crystal & symmetry & case & functional & surface energy γ [J/m^2] \\
\hline
CoCu2(11-20) surface & P-3m1 & 5.0 Å thick layer & EAM (force field) & 1.89 \\